r2SCAN meta-GGA gives Ti6C2O in P4_2/mnm, no. 136 an absorption of a small sphere in water (400 to 700 nm) of 14 μm²/μm³ and an absorption of a small sphere in water (700 to 1350 nm) of 6.2 μm²/μm³.

r2SCAN meta-GGA gives Tc2P3 in C2/m, no. 12 an absorption of a small sphere in water (400 to 700 nm) of 6.7 μm²/μm³ and an absorption of a small sphere in water (700 to 1350 nm) of 4.2 μm²/μm³.

r2SCAN meta-GGA gives Li2Cd5O5 in C2/m, no. 12 an absorption of a small sphere in water (400 to 700 nm) of 9.8 μm²/μm³ and an absorption of a small sphere in water (700 to 1350 nm) of 7.1 μm²/μm³.

r2SCAN meta-GGA gives Ta5RhPt4 in P4/mmm, no. 123 an absorption of a small sphere in water (400 to 700 nm) of 13 μm²/μm³ and an absorption of a small sphere in water (700 to 1350 nm) of 4.9 μm²/μm³.